crystal & space group & method & remark & atomic volume [Å^3/atom] \\
\hline
Al3As2Sb & Pmn21 & GGA-PBEsol & - & 24.8 \\
rhombohedral Pb1 S1 Se1 Sn1 & R$\bar{3}$m, No. 166 & MACE-MPA-0 (machine-learned potential) & - & 27.6 \\
cubic H8 Np1 Y3 & Pm$\bar{3}$m, No. 221 & HSE06 & not the ground state; doubtful: the cells may be in different spin or electronic states, so their differences needn't come from the stated change & 11.6 \\
monoclinic Co2 Mn3 & C2/c, No. 15 & PET-OMat-S (machine-learned potential) & - & 10.5 \\